Relaxed structures from a DFT study of an In vacancy near the interface of Al2O3 on cation-terminated In0.5Ga0.5As(001)

They can include metastable forms and reference structures, such as a clean host or a free molecule. Learned potentials proposed many of the starting structures, and made any amorphous part.

A periodic cell (Al58As48Ga28H2In27O98, charge +1), relaxed in r2SCAN:
261
Lattice="11.849 0 0 0 11.7451 0 0.4268 0.5867 31.418" pbc="T T T"
In 0.464 0.127 0.049
In 6.524 5.625 0.022
Ga 9.099 3.127 0.106
O 7.862 10.581 0.133
Ga 2.645 3.33 0.247
In 11.432 6.57 0.274
In 6.132 0.056 0.456
Ga 8.954 9.259 0.849
Ga 2.913 9.182 0.864
As 4.375 4.756 1.542
As 7.648 1.804 1.672
As 10.253 4.694 1.688
As 1.676 1.683 1.841
As 1.543 7.475 1.826
As 7.503 7.467 1.778
As 10.538 10.773 1.875
As 4.429 10.639 2.03
In 5.928 3.273 3.078
Ga 9.024 0.354 3.227
In 0.045 3.209 3.164
Ga 3.096 6.112 3.197
Ga 8.863 6.057 3.243
In 5.975 8.964 3.334
In 0.062 9.107 3.303
Ga 3.02 0.377 3.398
As 4.473 1.822 4.746
As 7.515 4.618 4.719
As 1.679 4.681 4.66
As 10.28 7.552 4.666
As 7.653 10.532 4.662
As 10.311 1.798 4.758
As 4.282 7.609 4.8
As 1.677 10.558 4.764
In 6.068 0.266 6.146
In 11.889 6.125 6.148
Ga 8.945 9.007 6.144
In 11.898 0.249 6.191
Ga 8.916 3.201 6.199
Ga 3.061 3.289 6.151
In 5.958 6.134 6.177
Ga 2.939 9.125 6.264
As 1.638 1.824 7.59
As 10.323 4.638 7.641
As 7.541 7.625 7.643
As 7.64 1.695 7.694
As 4.353 4.738 7.695
As 1.486 7.691 7.74
As 10.357 10.409 7.673
As 4.423 10.548 7.656
Ga 3.336 0.627 8.812
Ga 8.968 6.152 9.031
In 6.056 3.275 9.101
Ga 9.057 0.243 9.174
In 11.885 3.185 9.187
Ga 2.983 6.226 9.176
In 5.974 9.073 9.195
As 11.906 9.189 9.21
As 10.396 7.642 10.452
As 4.456 1.794 10.6
As 1.65 4.709 10.58
As 7.673 4.718 10.584
As 7.634 10.536 10.582
As 10.554 1.506 10.682
As 4.249 7.739 10.658
In 0.57 11.479 11.926
Ga 3.004 3.242 12.028
Ga 9.089 3.156 12.004
Ga 9.021 9.079 12.025
Ga 2.729 9.308 12.047
In 6.077 0.287 12.053
In 5.995 6.204 12.052
In 11.968 6.204 12.086
As 1.655 1.731 13.405
As 4.398 10.53 13.373
As 10.417 10.494 13.45
As 7.662 1.819 13.478
As 4.426 4.663 13.474
As 10.384 4.66 13.509
As 7.688 7.587 13.521
As 1.659 7.674 13.601
Ga 3.12 0.322 14.768
Ga 9.055 0.292 14.848
Ga 3.076 6.122 14.943
In 6.029 9.14 14.876
In 5.998 3.211 15.004
In 11.961 3.186 15.042
Ga 9.031 6.065 15.056
In 11.78 8.986 15.116
As 1.627 10.718 16.189
As 4.537 1.499 16.346
As 7.502 10.785 16.269
As 4.521 7.577 16.363
As 10.399 1.583 16.47
As 7.665 4.554 16.521
As 1.776 4.696 16.459
As 10.37 7.423 16.705
Ga 2.912 9.07 17.396
Ga 8.763 9.126 17.492
Ga 3.088 2.922 17.629
In 6.431 6.455 17.795
In 0.459 0.484 18.018
Ga 8.906 2.813 17.99
O 1.541 8.011 18.134
In 6.107 0.404 18.291
In 0.525 6.187 18.304
O 7.375 8.188 18.378
O 1.639 2.136 18.576
O 7.88 1.5 18.917
O 4.356 3.349 18.936
H 9.68 3.706 18.994
O 2.834 10.03 19.077
O 8.765 10.183 19.109
O 3.389 6.036 19.501
O 4.345 0.718 19.587
Al 1.374 8.99 19.579
O 5.753 10.28 19.658
O 0.759 4.633 19.757
Al 4.6 4.853 19.784
O 6.092 5.846 19.784
Al 7.242 9.316 19.756
O 11.524 9.348 19.823
O 11.683 11.778 19.942
Al 1.18 2.963 20.068
Al 10.216 10.655 20.118
Al 4.058 10.804 20.137
O 11.824 6.971 20.459
Al 4.404 2.259 20.571
Al 8.047 1.485 20.744
O 11.495 2.513 20.814
O 6.307 2.212 20.885
O 2.293 8.331 20.941
Al 3.13 6.826 20.991
O 9.608 0.5 21.11
O 2.631 2.94 21.083
Al 0.496 5.524 21.243
O 7.224 8.226 21.187
Al 11.036 8.351 21.327
O 4.788 4.035 21.368
Al 6.232 6.727 21.356
O 9.618 9.551 21.4
O 8.601 3.108 21.491
Al 11.455 0.856 21.629
O 3.221 10.628 21.79
Al 10.329 3.296 21.938
Al 6.741 3.698 21.9
O 7.377 11.933 21.913
O 2.159 5.671 21.987
O 4.584 6.94 21.98
O 4.338 1.206 22.164
O 10.997 4.919 22.225
O 6.965 5.447 22.348
O 1.281 0.932 22.381
Al 3.102 4.086 22.434
O 9.927 7.399 22.462
Al 8.526 8.563 22.489
O 0.366 9.059 22.515
Al 2.185 9.257 22.464
Al 6.018 1.094 22.606
Al 9.01 11.5 22.804
Al 2.906 12.115 22.813
O 10.892 11.449 23.027
O 11.041 2.323 23.244
O 6.554 2.703 23.35
Al 10.316 6.036 23.481
O 1.636 3.753 23.604
O 2.91 8.105 23.63
O 4.191 4.758 23.692
O 8.58 9.97 23.666
Al 1.073 2.064 23.789
Al 3.835 6.565 23.797
O 7.63 7.692 23.824
Al 11.834 10.228 23.814
O 8.862 1.174 23.95
Al 7.318 5.988 24.034
O 1.819 10.338 24.064
O 8.989 5.176 24.233
O 6.196 0.467 24.375
O 2.829 1.294 24.353
O 11.785 6.366 24.437
Al 7.356 1.786 24.602
Al 1.214 5.11 24.727
O 5.302 6.807 24.741
Al 10.342 1.677 24.893
Al 8.199 8.943 25.093
Al 2.429 8.985 25.095
O 12.12 1.451 25.231
Al 5.068 4.672 25.242
O 6.833 4.792 25.245
O 11.046 9.556 25.235
O 2.662 5.941 25.254
O 6.377 9.547 25.394
O 9.493 7.564 25.552
Al 8.565 4.141 25.707
Al 11.429 7.771 25.701
O 10.262 3.354 25.78
Al 3.717 1.473 25.88
Al 5.418 8.159 25.894
Al 6.096 11.229 25.85
O 4.652 3.038 25.967
O 7.85 2.522 26.076
O 1.271 8.318 26.214
O 3.752 8.761 26.22
O 9.773 0.497 26.273
O 1.06 4.307 26.311
O 4.594 11.812 26.543
O 8.613 9.697 26.697
Al 10.307 10.503 26.698
Al 0.762 1.049 26.841
O 4.56 5.366 26.915
Al 2.645 5.11 27.02
O 2.416 1.496 27.123
Al 11.442 3.666 27.086
Al 9.398 6.649 27.054
O 11.162 6.571 27.051
O 6.588 7.477 27.092
O 12.115 11.175 27.067
O 6.964 12.048 27.209
O 8.754 5.034 27.257
Al 8.479 1.267 27.361
Al 2.62 8.102 27.599
Al 4.883 3.668 27.736
O 11.575 2.073 27.876
O 1.942 6.455 27.986
Al 7.648 8.833 28.035
Al 5.618 6.335 28.135
O 3.126 3.816 28.215
O 10.836 9.45 28.224
Al 12.131 6.209 28.445
O 4.183 7.569 28.42
Al 5.427 12.111 28.351
O 4.934 2.098 28.476
O 8.851 2.657 28.548
O 6.298 4.612 28.481
O 8.879 7.454 28.47
O 6.08 9.714 28.46
Al 12.222 10.421 28.626
Al 8.043 4.212 28.721
O 11.761 4.499 28.686
O 1.971 9.529 28.699
Al 3.099 1.962 28.755
O 9.238 12.039 28.82
Al 10.542 1.431 29.216
O 3.723 11.909 29.15
Al 5.207 8.57 29.442
Al 10.002 8.465 29.466
O 8.451 9.491 29.529
O 11.454 7.181 29.685
O 11.749 11.782 29.723
O 6.193 7.111 29.761
Al 3.035 10.48 29.767
Al 8.072 11.147 29.783
O 6.523 12.033 29.836
O 1.743 2.147 29.933
Al 0.642 3.542 30.018
O 8.334 4.739 30.448
O 10.899 2.679 30.579
O 4.19 9.39 30.6
H 4.137 3.293 30.712
O 1.47 4.666 31.082
O 10.434 8.766 31.208
O 2.146 10.794 31.257

A periodic cell (Al58As48Ga28H2In27O98, charge -2, net moment 1 μB), relaxed in r2SCAN:
261
Lattice="11.849 0 0 0 11.7451 0 0.4268 0.5867 31.418" pbc="T T T"
In 0.489 0.117 0.125
Ga 9.092 3.151 0.106
In 6.533 5.67 0.053
O 7.897 10.612 0.149
Ga 2.685 3.334 0.285
In 11.42 6.629 0.3
In 6.143 0.072 0.484
Ga 2.93 9.18 0.89
Ga 8.988 9.294 0.891
As 4.395 4.768 1.544
As 7.661 1.832 1.668
As 10.265 4.72 1.679
As 1.557 7.482 1.847
As 7.545 7.494 1.789
As 1.691 1.708 1.871
As 10.571 10.787 1.922
As 4.433 10.649 2.038
In 5.942 3.291 3.115
In 0.056 3.251 3.203
Ga 3.107 6.098 3.239
Ga 9.039 0.394 3.259
Ga 8.914 6.104 3.291
In 6.014 8.994 3.348
Ga 3.007 0.364 3.444
In 0.111 9.123 3.38
As 4.47 1.825 4.743
As 1.688 4.691 4.711
As 7.542 4.651 4.719
As 10.307 7.604 4.728
As 7.667 10.57 4.65
As 10.334 1.835 4.763
As 4.342 7.603 4.773
As 1.696 10.575 4.846
In 6.059 0.27 6.162
Ga 3.031 3.219 6.213
Ga 8.953 3.25 6.222
In 6.006 6.161 6.223
Ga 9.034 9.177 6.229
In 11.819 0.231 6.295
In 0.117 6.23 6.251
Ga 3.032 9.099 6.302
As 1.69 1.713 7.648
As 7.641 7.634 7.63
As 7.633 1.728 7.661
As 4.391 4.691 7.666
As 10.342 4.709 7.66
As 4.459 10.575 7.66
As 1.641 7.73 7.803
As 10.494 10.334 7.818
Ga 9.051 0.171 9.039
In 6.016 3.203 9.124
In 11.944 3.198 9.106
Ga 3.035 6.173 9.143
In 6.033 9.07 9.117
Ga 2.98 0.175 9.168
Ga 9.076 6.256 9.169
As 1.493 10.253 10.249
As 10.562 7.833 10.336
As 7.662 4.697 10.534
As 4.397 1.717 10.55
As 10.364 1.675 10.555
As 1.657 4.71 10.585
As 4.452 7.575 10.597
As 7.645 10.528 10.573
Ga 9.054 8.956 11.917
Ga 2.946 9.097 11.862
In 12.008 11.836 11.894
In 6.056 0.287 11.999
Ga 3.029 3.206 11.976
Ga 9.02 3.207 11.981
In 11.852 6.248 11.963
In 6.077 6.117 12.064
As 4.389 10.483 13.314
As 1.643 1.735 13.398
As 10.327 10.462 13.437
As 7.648 1.795 13.467
As 4.42 4.634 13.469
As 10.385 4.653 13.497
As 1.677 7.632 13.492
As 7.692 7.576 13.545
Ga 3.079 11.993 14.702
In 5.996 9.116 14.833
Ga 9.02 12.009 14.837
Ga 3.048 6.119 14.879
In 5.983 3.174 14.976
In 11.947 3.179 15.008
Ga 9.026 6.041 15.022
In 11.821 8.976 14.994
As 1.613 10.684 16.183
As 4.497 1.457 16.306
As 4.502 7.554 16.347
As 7.473 10.744 16.266
As 1.776 4.678 16.433
As 10.377 1.576 16.457
As 7.652 4.525 16.512
As 10.39 7.43 16.646
Ga 2.903 9.042 17.381
Ga 8.766 9.099 17.466
Ga 3.081 2.906 17.597
In 6.42 6.438 17.757
In 0.435 0.487 17.972
Ga 8.889 2.812 17.965
O 1.548 7.974 18.149
In 6.098 0.386 18.227
In 0.487 6.167 18.228
O 7.395 8.147 18.378
O 1.639 2.118 18.576
O 7.862 1.49 18.909
O 4.346 3.327 18.932
H 9.664 3.67 19.005
O 2.826 10.01 19.078
O 8.766 10.155 19.106
O 3.4 6.022 19.502
O 4.361 0.695 19.596
Al 1.374 8.965 19.573
O 0.748 4.632 19.741
Al 7.238 9.29 19.733
O 5.739 10.23 19.667
Al 4.608 4.837 19.764
O 6.099 5.829 19.778
O 11.53 9.344 19.832
O 11.679 11.77 19.922
Al 1.18 2.964 20.049
Al 10.215 10.64 20.098
Al 4.061 10.78 20.122
O 11.822 6.977 20.475
Al 4.402 2.247 20.552
Al 8.043 1.48 20.722
O 11.506 2.505 20.826
O 6.305 2.211 20.888
O 2.297 8.322 20.947
Al 3.132 6.816 20.981
O 9.608 0.498 21.097
O 2.625 2.936 21.078
Al 0.493 5.523 21.222
O 7.232 8.212 21.184
Al 6.231 6.716 21.338
Al 11.04 8.351 21.332
O 4.785 4.032 21.362
O 9.626 9.556 21.407
O 8.602 3.101 21.491
Al 11.467 0.831 21.587
O 3.222 10.629 21.793
Al 10.331 3.287 21.939
Al 6.742 3.697 21.892
O 7.381 11.936 21.91
O 2.158 5.664 21.98
O 4.585 6.939 21.976
O 4.337 1.217 22.167
O 10.996 4.917 22.217
O 6.965 5.447 22.348
O 1.278 0.929 22.38
Al 3.106 4.083 22.422
O 9.926 7.402 22.47
Al 8.525 8.563 22.483
O 0.37 9.057 22.524
Al 2.188 9.257 22.46
Al 6.02 1.101 22.591
Al 9.02 11.498 22.785
Al 2.907 12.121 22.807
O 10.904 11.451 23.007
O 11.04 2.356 23.274
O 6.559 2.707 23.345
Al 10.317 6.03 23.474
O 1.641 3.75 23.604
O 2.911 8.109 23.63
O 4.191 4.76 23.688
O 8.582 9.973 23.659
Al 1.057 2.067 23.781
Al 3.835 6.567 23.787
O 7.634 7.696 23.828
Al 11.838 10.235 23.811
O 8.88 1.163 23.942
Al 7.313 5.993 24.032
O 1.82 10.338 24.069
O 8.987 5.182 24.237
O 6.207 0.468 24.366
O 2.828 1.291 24.354
O 11.78 6.362 24.441
Al 7.373 1.781 24.58
Al 1.212 5.106 24.724
O 5.3 6.821 24.73
Al 10.338 1.694 24.91
Al 2.426 8.984 25.094
Al 8.201 8.951 25.088
O 12.119 1.448 25.232
Al 5.063 4.674 25.242
O 6.825 4.803 25.244
O 2.655 5.946 25.244
O 11.047 9.568 25.233
O 6.377 9.556 25.384
O 9.497 7.579 25.559
Al 8.56 4.154 25.72
Al 11.424 7.774 25.706
O 10.264 3.371 25.806
Al 3.723 1.474 25.879
Al 5.419 8.169 25.888
Al 6.111 11.241 25.852
O 7.862 2.527 26.04
O 4.649 3.044 25.963
O 1.266 8.321 26.213
O 3.75 8.76 26.218
O 9.774 0.512 26.285
O 1.06 4.306 26.31
O 4.604 11.816 26.532
O 8.611 9.717 26.684
Al 10.309 10.518 26.696
Al 0.772 1.05 26.839
O 4.548 5.377 26.903
Al 2.641 5.114 27.02
O 2.424 1.498 27.122
Al 11.451 3.668 27.108
O 11.159 6.574 27.061
Al 9.394 6.669 27.065
O 6.583 7.488 27.084
O 12.128 11.177 27.067
O 6.979 12.061 27.21
O 8.724 5.069 27.257
Al 8.482 1.307 27.383
Al 2.624 8.103 27.605
Al 4.875 3.675 27.739
O 11.576 2.063 27.874
O 1.935 6.461 27.981
Al 7.639 8.866 28.031
Al 5.609 6.354 28.14
O 3.124 3.818 28.208
O 10.837 9.462 28.209
O 4.18 7.57 28.423
O 6.052 9.727 28.425
Al 5.446 12.107 28.365
O 4.936 2.098 28.463
O 8.725 2.699 28.522
O 6.262 4.642 28.488
Al 12.126 6.216 28.466
O 8.873 7.491 28.468
Al 0.393 10.405 28.62
Al 8.004 4.256 28.736
O 11.778 4.5 28.697
O 1.989 9.527 28.697
Al 3.104 1.959 28.767
O 9.278 12.094 28.848
O 3.735 11.905 29.144
Al 10.659 1.365 29.264
Al 5.209 8.584 29.44
Al 9.997 8.497 29.469
O 8.448 9.542 29.501
O 11.448 7.205 29.688
O 11.809 11.746 29.74
O 6.209 7.14 29.752
Al 3.044 10.485 29.784
Al 8.111 11.197 29.813
O 6.541 12.035 29.843
O 1.731 2.127 29.914
Al 0.663 3.541 30.043
O 8.337 4.785 30.44
O 10.911 2.675 30.563
O 4.2 9.394 30.599
H 4.123 3.251 30.709
O 1.518 4.662 31.07
O 10.447 8.831 31.186
O 2.163 10.791 31.267

A periodic cell (Al58As48Ga28H2In27O98, charge +1), relaxed in r2SCAN:
261
Lattice="11.849 0 0 0 11.7451 0 0.4268 0.5867 31.418" pbc="T T T"
In 6.565 5.636 0.023
In 0.508 0.122 0.062
Ga 9.132 3.127 0.104
O 7.931 10.597 0.131
Ga 2.686 3.336 0.239
In 11.48 6.587 0.273
In 6.191 0.06 0.466
Ga 2.973 9.177 0.876
Ga 9.02 9.275 0.853
As 4.433 4.753 1.544
As 7.708 1.802 1.692
As 10.308 4.702 1.683
As 1.736 1.69 1.839
As 1.616 7.461 1.841
As 7.582 7.47 1.775
As 10.606 10.775 1.891
As 4.508 10.62 2.041
In 5.993 3.287 3.09
In 0.117 3.235 3.162
Ga 3.193 6.108 3.227
Ga 9.098 0.354 3.251
Ga 8.942 6.072 3.258
In 0.145 9.106 3.31
Ga 3.091 0.375 3.381
In 6.084 8.966 3.354
As 4.543 1.813 4.733
As 7.591 4.633 4.733
As 1.753 4.685 4.681
As 10.364 7.572 4.69
As 7.765 10.517 4.714
As 10.382 1.823 4.759
As 4.436 7.584 4.832
As 1.77 10.555 4.757
In 6.131 0.259 6.133
In 0.16 0.3 6.159
Ga 8.991 3.226 6.215
Ga 3.131 3.258 6.154
In 0.13 6.152 6.172
Ga 9.081 9.015 6.238
Ga 3.112 9.149 6.226
In 6.14 6.161 6.286
As 1.772 1.764 7.596
As 4.539 10.556 7.646
As 7.69 1.696 7.678
As 4.43 4.726 7.667
As 10.4 4.669 7.659
As 1.652 7.745 7.694
As 10.54 10.478 7.727
As 7.821 7.569 7.819
Ga 3.116 0.287 9.023
In 0.161 3.181 9.077
In 6.037 3.201 9.096
Ga 3.014 6.155 9.129
In 6.059 9.013 9.121
Ga 9.094 0.257 9.164
As 11.956 9 9.216
Ga 9.294 6.11 9.373
As 1.641 10.536 10.405
As 4.372 1.779 10.552
As 10.362 1.787 10.599
As 7.633 4.686 10.572
As 1.573 4.784 10.574
As 4.401 7.593 10.572
As 7.614 10.557 10.57
In 11.399 6.316 11.521
In 11.917 0.249 12.007
In 5.987 0.334 12.03
Ga 2.966 3.284 11.979
In 6.01 6.128 12.038
Ga 2.897 8.991 11.951
Ga 8.946 3.247 12.075
Ga 8.668 9.338 12.366
As 1.398 7.545 13.302
As 4.303 10.508 13.297
As 1.623 1.818 13.436
As 7.58 1.813 13.504
As 4.366 4.67 13.466
As 10.342 4.744 13.466
As 7.585 7.569 13.599
As 10.34 10.55 13.567
Ga 3.033 0.287 14.731
Ga 2.899 6.138 14.802
Ga 8.952 0.357 14.94
In 5.891 9.18 14.89
In 5.913 3.213 15.012
In 11.901 3.28 15.026
In 11.814 8.932 15.045
Ga 9.016 6.057 15.084
As 1.563 10.709 16.172
As 4.466 1.465 16.318
As 4.396 7.557 16.297
As 7.422 10.773 16.291
As 10.352 1.665 16.478
As 7.589 4.567 16.517
As 1.735 4.728 16.453
As 10.355 7.443 16.687
Ga 2.867 9.079 17.384
Ga 8.724 9.116 17.48
Ga 3.054 2.922 17.609
In 6.337 6.476 17.763
In 0.396 0.509 17.994
Ga 8.841 2.857 18.008
O 1.504 8.022 18.133
In 6.072 0.405 18.289
In 0.495 6.198 18.315
O 7.32 8.186 18.355
O 1.605 2.14 18.558
O 7.851 1.501 18.911
O 4.329 3.343 18.914
H 9.599 3.759 19.014
O 2.811 10.036 19.065
O 8.743 10.162 19.1
O 3.365 6.032 19.489
O 4.326 0.715 19.581
Al 1.358 8.998 19.58
Al 7.213 9.304 19.749
O 5.728 10.272 19.661
O 0.737 4.628 19.753
Al 4.575 4.845 19.769
O 6.061 5.848 19.761
O 11.509 9.347 19.829
O 11.659 11.776 19.921
Al 1.161 2.959 20.061
Al 10.194 10.645 20.112
Al 4.038 10.799 20.132
O 11.806 6.963 20.455
Al 4.387 2.254 20.568
Al 8.029 1.477 20.741
O 11.477 2.506 20.808
O 6.29 2.209 20.88
O 2.283 8.327 20.932
Al 3.113 6.818 20.984
O 9.59 0.489 21.1
O 2.615 2.933 21.072
Al 0.478 5.517 21.243
O 7.211 8.213 21.178
Al 6.216 6.714 21.341
Al 11.022 8.346 21.328
O 4.767 4.029 21.353
O 9.6 9.542 21.393
O 8.587 3.097 21.491
Al 11.444 0.848 21.619
O 3.208 10.62 21.783
Al 10.315 3.29 21.941
Al 6.733 3.689 21.898
O 7.362 11.928 21.911
O 2.144 5.662 21.978
O 4.57 6.928 21.969
O 4.325 1.197 22.159
O 10.982 4.913 22.227
O 6.95 5.441 22.34
O 1.272 0.925 22.373
Al 3.091 4.081 22.426
O 9.92 7.395 22.462
Al 8.514 8.554 22.485
O 0.36 9.05 22.512
Al 2.178 9.246 22.46
Al 6.003 1.085 22.61
Al 9.001 11.493 22.799
Al 2.894 12.102 22.812
O 10.887 11.438 23.01
O 11.035 2.317 23.242
O 6.541 2.695 23.348
Al 10.305 6.035 23.488
O 1.632 3.745 23.598
O 2.908 8.097 23.624
O 4.189 4.747 23.685
O 8.578 9.963 23.662
Al 1.066 2.058 23.782
Al 3.838 6.557 23.795
O 7.633 7.686 23.824
Al 11.83 10.223 23.808
O 8.86 1.167 23.944
Al 7.292 5.987 24.034
O 1.819 10.33 24.057
O 8.974 5.173 24.23
O 6.193 0.46 24.376
O 2.825 1.28 24.352
O 11.785 6.359 24.434
Al 7.354 1.78 24.597
Al 1.213 5.104 24.724
O 5.317 6.806 24.72
Al 10.338 1.674 24.895
Al 8.208 8.936 25.092
Al 2.433 8.978 25.091
O 12.118 1.442 25.226
Al 5.065 4.638 25.234
O 6.825 4.777 25.239
O 2.665 5.935 25.246
O 11.05 9.552 25.232
O 6.387 9.54 25.392
O 9.503 7.556 25.548
Al 8.563 4.138 25.705
Al 11.436 7.766 25.701
O 10.266 3.352 25.78
Al 3.723 1.45 25.876
Al 5.431 8.151 25.886
Al 6.109 11.221 25.854
O 4.656 3.016 25.963
O 7.858 2.515 26.067
O 1.277 8.313 26.214
O 3.761 8.746 26.212
O 9.778 0.492 26.269
O 1.066 4.298 26.306
O 4.604 11.797 26.544
O 8.625 9.691 26.695
Al 10.317 10.5 26.698
Al 0.771 1.04 26.833
O 4.566 5.352 26.902
Al 2.653 5.098 27.015
O 11.171 6.562 27.05
O 2.426 1.479 27.122
Al 11.45 3.658 27.087
Al 9.406 6.643 27.053
O 6.6 7.466 27.083
O 12.126 11.168 27.064
O 6.979 12.043 27.211
O 8.752 5.033 27.254
Al 8.492 1.27 27.365
Al 2.635 8.091 27.598
Al 4.892 3.655 27.735
O 11.587 2.062 27.871
O 1.954 6.446 27.98
Al 7.663 8.828 28.036
Al 5.63 6.324 28.128
O 3.136 3.801 28.207
O 10.852 9.443 28.218
Al 12.143 6.2 28.443
O 4.198 7.556 28.416
Al 5.45 12.097 28.361
O 4.949 2.086 28.476
O 8.835 2.655 28.542
O 6.301 4.607 28.48
O 8.895 7.452 28.47
O 6.092 9.706 28.451
Al 0.394 10.408 28.62
Al 8.046 4.21 28.724
O 11.78 4.489 28.685
O 1.991 9.519 28.703
Al 3.115 1.945 28.752
O 9.274 12.036 28.816
Al 10.593 1.401 29.227
O 3.744 11.895 29.152
Al 5.226 8.559 29.437
Al 10.024 8.461 29.465
O 8.468 9.487 29.53
O 11.469 7.17 29.685
O 11.791 11.766 29.728
O 6.216 7.105 29.754
Al 3.056 10.468 29.776
Al 8.111 11.148 29.787
O 6.556 12.021 29.844
O 1.766 2.138 29.933
Al 0.67 3.538 30.018
O 8.359 4.737 30.448
O 10.927 2.67 30.574
O 4.217 9.378 30.598
H 4.175 3.316 30.69
O 1.506 4.663 31.073
O 10.492 8.793 31.193
O 2.194 10.791 31.278
